First-principles data

* Ag3In8Ga in P422: PBEsol G 18 GPa, E 49 GPa
* Ir2Pt6BeSi3 in P-4m2, no. 115: r²SCAN G 82 GPa, E 220 GPa
* AlTi4N5 in I4/mmm, no. 139: r²SCAN G 194 GPa, E 475 GPa
* NbO2 in C2/m: r2SCAN+rVV10 G 106 GPa, E 273 GPa; vs expt.: NbO2 (tetragonal, I41/a): shear modulus 97.7 GPa (298 K, Hill average from single-crystal constants, ultrasonic pulse)
* KBa2AlTe4 in Pnma, no. 62: r2SCAN+rVV10 G 10 GPa, E 27 GPa
* ZnInON in Pca21, no. 29: r²SCAN G 47 GPa, E 127 GPa
* CsCo2As2 in I4/mmm: r²SCAN G 38 GPa, E 91 GPa
* Ta6O in C2/c, no. 15: r²SCAN G 82 GPa, E 219 GPa
* LuIn2S4 in Imma, no. 74: r2SCAN+rVV10 G 11 GPa, E 32 GPa
* CaDy3CrMn3B16 in Pm, no. 6: r²SCAN G 197 GPa, E 437 GPa
* CsRbCdSiSe4 in C2/c, no. 15: r2SCAN+rVV10 G 9 GPa, E 23 GPa
* CaSO4 in I-42m, no. 121: r2SCAN+rVV10 G 36 GPa, E 92 GPa; vs expt.: CaSO4 (anhydrite, Cmcm): shear modulus 29.1 GPa (isotropic polycrystalline average), Young's modulus 79 GPa
* CuNiO2 in C2/m, no. 12: r2SCAN+U G 71 GPa, E 188 GPa
* Ba2V3O9 in P21, no. 4: r2SCAN+U G 31 GPa, E 77 GPa
* Cs2Ag2Cu2TaVTe8 in P21, no. 4: r2SCAN+rVV10 G 11 GPa, E 27 GPa
* Tb3O4F in R-3m, no. 166: r²SCAN G 58.9 GPa, E 157 GPa
* Mg3Zr12N16 in R-3m: r²SCAN G 107 GPa, E 271 GPa
* Hf3CuSi3As3 in P4/nmm, no. 129: r²SCAN G 86 GPa, E 213 GPa
* Li9O4 in P-31m: r²SCAN G 64 GPa, E 149 GPa
* TlInS2-III in P63/mmc, no. 194: r²SCAN G 25 GPa, E 65 GPa
* Sr2EuMgSi2O8 in P2/c: r²SCAN G 64 GPa, E 161 GPa
* TlYTe4 in P4/nmm: r2SCAN+rVV10 G 19 GPa, E 48 GPa
* BaAg2SnTe4 in I222, no. 23: r2SCAN+rVV10 G 12 GPa, E 32 GPa
* Ti2AsS in P-6m2, no. 187: r²SCAN G 86 GPa, E 212 GPa